{"formula": "Al3Sc", "sg": "Pm-3m", "case": "L12 structure, under a constant hydrostatic pressure of 8 GPa, in tension along [100], other stresses relaxed, stress and strain counted from the hydrostatic state", "xc": "RPBE", "remark": "past the first instability in r2SCAN", "true tensile stress (at 47.5% tensile strain) [GPa]": 23.9, "true tensile stress (at 50% tensile strain) [GPa]": 23.8, "true tensile stress (at 52.5% tensile strain) [GPa]": 23.6, "true tensile stress (at 55% tensile strain) [GPa]": 23.4}
{"formula": "gas-phase oxidative addition Rh(acac)(COD) + CH₃CH₂I → Rh(C₂H₅)(acac)(COD)I", "case": "acac: acetylacetonate, cod: 1,5-cyclooctadiene", "xc": "transition-state theory with Eckart tunneling on PW6B95-D3(BJ)//ωB97X-D3(BJ)", "remark": "the same calculation in ωB97M-V missed its lab check on rates; may be far slower at low pressure; backside and radical paths weren't searched", "log10 of the rate constant in cm³ molecule⁻¹ s⁻¹ (100 °C, high-pressure limit)": -33.6, "log10 of the rate constant in cm³ molecule⁻¹ s⁻¹ (200 °C, high-pressure limit)": -29.8, "log10 of the rate constant in cm³ molecule⁻¹ s⁻¹ (300 °C, high-pressure limit)": -27.3, "log10 of the rate constant in cm³ molecule⁻¹ s⁻¹ (400 °C, high-pressure limit)": -25.5}